DFT results

[r²SCAN] amorphous InGaZnO4 cooled from the melt at 270 K/ps, O atom (bonded to 2 In, 1 Ga and 1 Zn; 3.90 Å from the defect) at an O vacancy (charge +2; the missing O was bonded to 2 In and 1 Ga; nearest metals Ga at 2.1 Å, In at 2.4 Å, In at 2.8 Å, Ga at 3.5 Å and In at 3.8 Å) (remark: such values missed their lab check; a learned potential made the glass; includes a lasting rearrangement of the glass): C_Q (e²qQ/h) of ¹⁷O = -3.82 MHz, asymmetry parameter of the nuclear quadrupole interaction = 0.17
[DFT-LDA] anatase TiO2 supercell of 12 formula units with 2 Ti replaced by Gd and 1 O vacancy, lowest-energy configuration found, zero stress (remark: the same calculation in r2SCAN+rVV10 missed its lab check; the rutile cell is partly reconstructed; the rutile cell can't hold a distortion that may lower it; the anatase cell is partly reconstructed; these methods wrongly put other TiO2 phases below rutile): relative energy (rutile = 0) = -81.4 meV per formula unit
[RPBE//rev-vdW-DF2] Ni(tmeda)Cl2 adsorbed on Al/Ni-terminated NiAl(110) precovered with 12.2 Al per nm², 1.64 nm² cell, tmeda: tetramethylethylenediamine (remark: the same calculation in rev-vdW-DF2 missed its lab check on clean surfaces; an adsorbed state may be short-lived; it may split as it lands; may be bound too weakly, as this method favours another spin): adsorption energy E_ads (negative = bound) = -0.72 eV, E_ads − E_ads(clean surface), positive if weaker = -0.64 eV
[HSE06-D3(BJ)//r2SCAN+rVV10 with a CCSD(T) cluster correction] H/Si(111) at a coverage of one H on every top-layer Si atom, etch step (*Si)GeF3 + HCl(g) → *SiH + GeClF3(g) (HCl breaking the last Ge-Si back bond), periodic slab with a lateral area of 1.15 nm² (remark: not checked against measurements): energy change on adsorption of the intact reactant (negative if bound) = -0.25 eV, ΔE (separated reactants → separated products) = 0.22 eV, energy of the adsorbed products relative to the separated reactants = -0.03 eV, desorption energy of the gas-phase product = 0.25 eV
[r2SCAN+rVV10] magnesium-doped ZrO2 in the polar Pca2_1 phase, Mg on 3.12% of cation sites with compensating V_O on 1.56% of O sites, (111) film, in-plane biaxial strain -2%, a single quasi-random Zr31MgO63 configuration: ECN(Mg) = 5.5, mean bond length at Mg sites = 2.085 angstrom, ECN(Zr) = 6.7, mean bond length at Zr sites = 2.130 angstrom, ECN(O) = 3.4, mean bond length at O sites = 2.128 angstrom
[ωB97M-V//ωB97X-D3(BJ)] the gas-phase dissociation BH2(NCO)⁻ → BH(NCO)⁻ + H (remark: not checked against measurements; a ground state's spin is unsure): reaction energy for dissociation at 0 K = 3.93 eV
[r2SCAN+rVV10] RhAl(110)/w-AlN(0001)/RhAl(110) heterostructure under short-circuit boundary conditions, 8 cation layers thick, CsCl-type RhAl strained to match the film, abrupt interfaces, single domain (remark: not checked against measurements): bulk value of the average out-of-plane cation–anion polar shift = 0.59 angstrom
[r2SCAN ΔSCF on r2SCAN+rVV10 geometries] clean RuAl(110) surface, surface Ru atom (bonded to 6 Al and 4 Ru, and to Zr of the adsorbate; 0.2 Å below the adsorbate-free surface's top heavy atom) beside intact adsorbed ZrCl4, adsorbed at a surface density of 1.00 × 10¹⁴ per cm² (remark: its lab check passed, but had no case like this): ΔBE(Ru 3d5/2) vs. the substrate peak = 0.27 eV, initial-state component of the Ru 3d5/2 binding energy shift with respect to the substrate line = 0.05 eV, final-state (screening) contribution to the Ru 3d5/2 binding energy shift from the substrate line = 0.22 eV